Q: What does an independent-particle absorption spectrum (r²SCAN+D4, shifted to HSE06's gap) give for HfS4Se2Ti2 (space group Cm)?
A: The ion-clamped dielectric constant within the independent-particle approximation (IPA) is 12.99, the variation of the optical absorption onset with polarisation is 0.43 eV, the α(1550 nm) is 0.00 per μm and the calculated blueshift of the optical absorption onset from the electronic band gap is 0.22 eV.

Q: What does r²SCAN with independent particles and HSE06's gap give for AlBO4Sn (space group Pnma)?
A: The ion-clamped dielectric constant within the independent-particle approximation (IPA) is 3.96, the constringence is 19.0, the variation of the optical absorption onset with polarisation is 0.24 eV, the theoretical maximum solar cell efficiency for a film 500 nm thick is 0.1 % and the α(589 nm) is 0.00 per μm.

Q: What does r²SCAN with independent particles and HSE06's gap give for HgNbO3 (space group I4_122)?
A: The ion-clamped dielectric constant within the independent-particle approximation (IPA) is 5.60, the constringence is 15.8, the variation of the optical absorption onset with polarisation is 0.15 eV and the α(589 nm) is 0.00 per μm.

Task: estimate the r²SCAN with independent particles and r²SCAN's gap result for HgRaSTe (space group Cmc2_1) (gap: own, wavelength: 589, thickness: 500).
Answer: ion-clamped dielectric constant within the independent-particle approximation (IPA) 7.76

Task: estimate the r²SCAN+rVV10 with independent particles and r²SCAN+rVV10's gap result for As3Cd4Rb (space group P4/mmm).
Answer: ion-clamped dielectric constant within the independent-particle approximation (IPA) 13.13 and variation of the optical absorption onset with polarisation 0.23 eV

Task: estimate the r²SCAN+rVV10 with independent particles and HSE06's gap result for BrCl4K (space group I4/mcm).
Answer: ion-clamped dielectric constant within the independent-particle approximation (IPA) 4.57, constringence 7.6, variation of the optical absorption onset with polarisation 0.03 eV and α(589 nm) 0.00 per μm

Task: estimate the r²SCAN with independent particles and HSE06's gap result for BeF4In2 (space group Pnma).
Answer: ion-clamped dielectric constant within the independent-particle approximation (IPA) 3.79, constringence 9.4, variation of the optical absorption onset with polarisation 0.06 eV, theoretical maximum solar cell efficiency for a film 500 nm thick 1.6 % and α(589 nm) 0.00 per μm

In experiments on GaSe (phase not stated), the electronic permittivity is 7 (single crystal, optical dielectric constant).
Q: What does r²SCAN+rVV10 with independent particles and HSE06's gap give for gamma-gallium monoselenide (space group R3m)?
A: The ion-clamped dielectric constant within the independent-particle approximation (IPA) is 7.16, the variation of the optical absorption onset with polarisation is 1.27 eV, the theoretical maximum solar cell efficiency for a film 500 nm thick is 17.9 % and the α(589 nm) is 1.01 per μm.

Task: estimate the r²SCAN+rVV10 with independent particles and HSE06's gap result for AsBeCs (space group P6_3/mmc).
Answer: ion-clamped dielectric constant within the independent-particle approximation (IPA) 6.78, variation of the optical absorption onset with polarisation 0.54 eV, theoretical maximum solar cell efficiency for a film 500 nm thick 22.0 % and α(589 nm) 6.37 per μm

Q: What does an independent-particle absorption spectrum (r²SCAN+rVV10, shifted to HSE06's gap) give for Be10P2Se7 (space group P3m1)?
A: The ion-clamped dielectric constant within the independent-particle approximation (IPA) is 6.18, the IPA birefringence Δn(0) in the static limit is 0.009, the zero-frequency IPA refractive index n(0) is 2.49, the variation of the optical absorption onset with polarisation is 0.39 eV and the calculated blueshift of the optical absorption onset from the electronic band gap is 1.52 eV.

Task: estimate the r²SCAN+rVV10 with independent particles and HSE06's gap result for tin(II) tungstate (space group P2_1/c).
Answer: ion-clamped dielectric constant within the independent-particle approximation (IPA) 4.80, constringence 14.5, variation of the optical absorption onset with polarisation 0.55 eV and α(589 nm) 0.00 per μm

Q: What does r²SCAN+rVV10 with independent particles and HSE06's gap give for KP3Rb (space group Fmmm)?
A: The ion-clamped dielectric constant within the independent-particle approximation (IPA) is 6.09, the variation of the optical absorption onset with polarisation is 0.43 eV and the α(589 nm) is 10.07 per μm.